Simulation summary

compound, space group, system, theory, remark, result
moly disulfide, -, "free-standing 2D crystal, -1.6% uniaxial strain in its plane, at right angles to a shortest lattice vector", DFT-LDA, without LO-TO splitting, highest Γ-point phonon frequency 481 cm⁻¹
SnCdSSe, Pmm2, -, GGA-PBE, doubtful, total (electronic + ionic) dielectric constant 15.0
ordered Ga₁.₅Al₀.₅O₃, Cm, -, PBE+D3(BJ), -, cell volume per atom 10.7 Å^3/atom
rubidium calcium tribromide, Pm3̄m, -, DFT-LDA, -, effective mass of electrons 0.33 m₀
Ga₂B₃N₃As₂, Cm, at 4 GPa, GGA-PBEsol, -, cell volume per atom 10.8 Å^3/atom
ordered WS₁.₅Se₀.₅, -, "free-standing 2D crystal, +4% uniaxial strain along a shortest lattice vector, other dimensions held", vdW-DF-cx, doubtful, E_vac − E_VBM 5.47 eV
In6NI3, Fm-3m, -, PET-MAD-S 1.6 (machine-learned potential), -, lowest zone-center optical phonon frequency (negative if imaginary) -151.5 cm⁻¹
ordered Ge₀.₅Si₀.₅O₂, Cmmm, "+1.6% biaxial strain in the (001) plane, other dimensions held", SevenNet-l3i5 (machine-learned potential), -, lowest zone-center optical phonon frequency (negative if imaginary) 200.9 cm⁻¹
Sr₃PdVO₆, R3̄c, -, PBE+U, -, "computed E_CBM − E_VBM over the mesh k-points only (may exceed the true E_g, taken as 0 if below 0.1 eV) 0.35 eV"
HfTi₂VO₈, Pmmm, "+2% uniaxial strain along [001], other dimensions held", MACE-MPA-0 (machine-learned potential), -, E(ε) − E(0) 5.408 meV atom⁻¹; uniaxial normal stress (compression negative) 7.523 GPa
NaY2ScS4, C2/m, -1.5% uniaxial strain along [010], PET-MAD-S 1.6 (machine-learned potential), -, E(ε) − E(0) 1.276 meV atom⁻¹; uniaxial normal stress (compression negative) -1.371 GPa
Ru₂IrNiAl₄, R3̄m, -, PET-OMat-S (machine-learned potential), -, Hill shear modulus 115.7 GPa; modulus of elasticity (Hill average) 289.8 GPa; C11 352.7 GPa; C12 117.6 GPa; C13 113.4 GPa; C33 362.6 GPa
AgBPb, P6₃/mmc, -, GGA-PBEsol, -, density of electronic states g(E) within roughly 0.2 eV on either side of the Fermi level 0.221 states/eV per atom
WMo₂ReS₈, Pmm2, +1.5% uniaxial strain along [001], optB88-vdW, "doubtful: the average over energy may be far from the value at the Fermi level itself, and can even change the other way", density of electronic states g(E) within roughly 0.4 eV on either side of the Fermi level 0.234 states/eV per atom
TaCoW2, F-43m, +3% biaxial strain in the (001) plane, EAM (force field), not the ground state, E(ε) − E(0) 22.34 meV atom⁻¹; ⟨σ_∥⟩ (tension positive) 7.696 GPa
D03 TaW₃, -, -, EAM (force field), -, lowest zone-center optical phonon frequency (negative if imaginary) 168.3 cm⁻¹
rhombohedral K₂Sn₂O₃, -, -, SevenNet-0 (machine-learned potential), -, lowest zone-center optical phonon frequency (negative if imaginary) -79.25 cm⁻¹
CuO, P42/mmc, "+1.6% biaxial strain in the (001) plane, other dimensions held", PBE+D3, -, density of electronic states g(E) within roughly 0.2 eV on either side of the Fermi level 0.551 states/eV per atom; average band velocity magnitude at E_F 3.001 10⁵ m/s
MoSTe, P6₃mc, -, DFT-LDA, -, computed band gap 0.35 eV
YScSi2O7, C2, -0.8% biaxial strain in the (100) plane, GGA-PBEsol, doubtful, hole effective mass (harmonic mean over directions) 2.112 m₀
LaY, R3̄m, at 4 GPa, SCAN, doubtful: it includes the strain energy of another functional's geometry, relative enthalpy ΔH vs. the P6̄m2 polymorph -59.50 meV atom⁻¹
NiPd2In, F-43m, at 4 GPa, GGA-PBE, -, density of electronic states g(E) within roughly 0.2 eV on either side of the Fermi level 0.554 states/eV per atom; average band velocity magnitude at E_F 4.888 10⁵ m/s
TaCu, P6̄m2, -, MACE-MPA-0 (machine-learned potential), -, C44 23.06 GPa
ordered Ba₀.₅Sr₀.₅HfO₃, Imm2, at 5 GPa, GGA-PBEsol, without LO-TO splitting, highest Γ-point phonon frequency 833 cm⁻¹